Simulation summary

[r2SCAN with a full core hole] amorphous ternary oxide containing gallium and zinc in a mole ratio of 2 to 1, O atom (neighbours Ga at 1.83 Å (which has 4 O), Zn at 1.89 Å (3 O), Zn at 2.06 Å (4 O); 3.32 Å from the defect) at an O vacancy (charge 0; the missing O was bonded to 2 Ga and 1 Zn; nearest metals Ga at 1.2 Å, Ga at 1.5 Å, Zn at 2.7 Å, Ga at 3.5 Å and Zn at 3.6 Å) (remark: such values missed their lab check; a learned potential made the glass; includes a lasting rearrangement of the glass): shift of the onset of the O K-edge absorption (relative to the same atom without the defect) = 0.01 eV, shift of the centroid of the O K-edge absorption (relative to the same atom without the defect) = 0.03 eV
[r2SCAN with half a core hole] amorphous InGaZnO4 (cooled at 3 K/ps), O atom (of a hydroxyl; neighbours In at 2.14 Å (which has 5 O), In at 2.25 Å (5 O); H at 0.979 Å; 0.98 Å from the defect) at interstitial H (charge +1; as a hydroxyl; nearest metals In at 2.6 Å, In at 2.6 Å, In at 2.6 Å, Zn at 2.7 Å and Zn at 3.0 Å) (remark: such values missed their lab check; a learned potential made the glass): shift of the onset of the O K-edge absorption (relative to the same atom without the defect) = 1.58 eV, shift of the centroid of the O K-edge absorption (relative to the same atom without the defect) = 1.14 eV
[LAK with a full core hole on r2SCAN geometries] amorphous ternary oxide containing indium and gallium in a mole ratio of 2 to 1, O atom (neighbours In at 2.15 Å (which has 5 O), In at 2.21 Å (5 O), In at 2.22 Å (5 O), In at 2.38 Å (6 O); 2.33 Å from the defect) at an O vacancy (charge 0; the missing O was bonded to 2 In and 1 Ga; nearest metals Ga at 1.6 Å, In at 2.0 Å, In at 2.6 Å, In at 3.1 Å and In at 3.4 Å) (remark: such values missed their lab check; a learned potential made the glass): shift of the onset of the O K-edge absorption (relative to the same atom without the defect) = -0.16 eV, shift of the centroid of the O K-edge absorption (relative to the same atom without the defect) = -0.32 eV
[r2SCAN with half a core hole] amorphous indium gallium zinc oxide with an atomic ratio of In:Ga:Zn = 2:3:1, O atom (neighbours Ga at 1.88 Å (which has 4 O), Zn at 2.09 Å (4 O), In at 2.21 Å (5 O), Ga at 2.23 Å (5 O); 2.1 Å from the defect) at an O vacancy (charge +2; the missing O was bonded to 1 In and 2 Ga; nearest metals In at 2.0 Å, Ga at 2.3 Å, Ga at 2.5 Å, Ga at 3.5 Å and Ga at 3.7 Å) (remark: such values missed their lab check; a learned potential made the glass; includes a lasting rearrangement of the glass): shift of the onset of the O K-edge absorption (relative to the same atom without the defect) = -0.69 eV, shift of the centroid of the O K-edge absorption (relative to the same atom without the defect) = -0.68 eV